First-principles data

- Cu3Ta4O12 (Im-3): r2SCAN+U crystal density 8.47 g/cm3, energy above the lowest-energy combination of other phases 23 meV per atom, DOS at the Fermi level 0.40 per eV per atom
- LiGdHg₁₀Se₄S₈ (P1): DFT-HSE06 theoretical lowest direct bandgap 0.80 eV
- Au₄AlS₂ (P-3): DFT-r2SCAN bulk modulus B 100 GPa
- Cs₂TlAlF₆ (Fm-3m): r2SCAN+rVV10 theoretical VBM–CBM gap 5.98 eV
- yttrium metaborate (YB₃O₆) (C2): DFT-r2SCAN particle elongation (Gibbs–Wulff construction) 1.14
- CsPb₃O₆ (Cmcm): DFT-r2SCAN formation energy per atom -1.09 eV atom⁻¹
- CsGd₃Cu₂O₆ (R-3m): r2SCAN+U+rVV10 Wulff-shape surface energy Σγ_hkl A_hkl/ΣA_hkl 0.68 J/m^2, proportion of the equilibrium particle surface occupied by the dominant facet type 44 %, equilibrium morphology flatness 1.61, particle elongation (Gibbs–Wulff construction) 1, Wadell sphericity of the Wulff polyhedron 0.83, formation energy at a particle size of 5 nm -2.576 eV atom⁻¹
- Th3As5S (P21/c): DFT-r2SCAN volume 24.1 Å^3/atom
- Bi2MnO4 (P42/mbc): r2SCAN+rVV10 crystal density 7.80 g/cm3, energy above the lowest-energy combination of other phases 99 meV per atom, cohesive energy 4.34 eV atom⁻¹
- Y₇PuB₁₆ (P6/mmm): DFT-r2SCAN crystal density 5.91 g/cm3, energy above the lowest-energy combination of other phases 31 meV per atom, cohesive energy 6.06 eV atom⁻¹, DOS at the Fermi level 0.32 per eV per atom
- AgCd2GaSe2S2 (Cm), (010) surface: DFT-r2SCAN (remark: on (010), C next to Ga, H to Ga and S) r²SCAN barrier height ΔE‡ for dissociating adsorbed CH₄ 1.79 eV, activation barrier E_a for dissociative adsorption of CH₄(g) calculated with the r2SCAN functional 1.66 eV, E_TS for CH₄ dissociation in r2SCAN 1.66 eV
- palmierite-type Ba₃Nb₂O₈: DFT-r2SCAN crystal density 5.32 g/cm3, energy above the lowest-energy combination of other phases 24 meV per atom, cohesive energy 6.37 eV atom⁻¹
- (211) Mg₆GeO₈ surface (Fm-3m): DFT-r2SCAN surface energy σ 2.23 J/m^2
- NiMo2O7 (P-1): r2SCAN+U+rVV10 formation energy per atom -1.75 eV atom⁻¹
- SrCaSe₂ (R-3m): r2SCAN+rVV10 volume 28.1 Å^3/atom
- Ag₂SnTeSe₂ (Cmc2₁): DFT-HSE06 theoretical VBM–CBM gap 0.75 eV
- Nd₂Te₃O₁₂ (P-3m1): DFT-HSE06 (remark: 4f levels left out) theoretical VBM–CBM gap 4.09 eV
- MgZn3Al4B4O16 (Pm): DFT-r2SCAN theoretical VBM–CBM gap 5.27 eV
- CaLaHgAuO₄ (P2/m): DFT-r2SCAN volume 18.3 Å^3/atom
- CsNi₃Sc₁₂Ge₃Te₁₂ (P-62m): DFT-r2SCAN formation energy per atom -1.26 eV atom⁻¹
- CoNi₃Ga₄ (Im-3m): DFT-r2SCAN volume 11.9 Å^3/atom
- NaNi2SnTe2 (P-6m2): DFT-r2SCAN theoretical VBM–CBM gap 0.00 eV
- Hf₂Ru₅Ga₂ (P3m1): DFT-r2SCAN G 96 GPa, E-modulus 250 GPa
- Ba₄Mn₃Th(PO₄)₈ (C2/m): r2SCAN+U volume 14.0 Å^3/atom